Simulation summary

Calculations on ZrCl4 adsorbed on a full inhibitor layer of aniline (bound by aniline + OH* → C6H6N* + H2O; 4.2 per nm²) on a-HfO2 (6.7 OH/nm²) (cell footprint 1.19 nm², gas pressure set to 10 Pa) with transition-state theory on HSE06-D3(BJ)//r2SCAN+rVV10 (remark: not checked against measurements; one patch of a glass that a learned potential made; with estimated vibrations) yield a base-10 logarithm of the equilibrium fractional coverage of the intact adsorbate at 250 °C, without reactions of -7.6.